Computed values

formula; symmetry; system; method; remark; E_a of the formula-unit net-transport diffusivity (not tracer) at 300 °C, ⊥ c [eV]; log10[D_f.u. (cm² s⁻¹)] for net mass transport, not tracer diffusion, at 100 °C, ⊥ c; log10[D_f.u. (cm² s⁻¹)] for net mass transport, not tracer diffusion, at 300 °C, ⊥ c; log10[D_f.u. (cm² s⁻¹)] for net mass transport, not tracer diffusion, at 400 °C, ⊥ c
WSi2; I4/mmm, no. 139; 0.2 atomic percent excess tungsten; RPBE + transition-state theory with r²SCAN vibrations; "the same calculation in r2SCAN missed its lab check on diffusion in compounds; may not be converged with the cell's size; a lower path may exist"; 1.12; -19.7; -14.4; -12.9
Al3Hf; I4/mmm, no. 139; tetragonal D0_22, Hf excess of 0.2 at.%; RPBE + transition-state theory with r²SCAN vibrations; "the same calculation in r2SCAN missed its lab check on diffusion in compounds; a lower path may exist"; 2.59; -38.2; -26.1; -22.7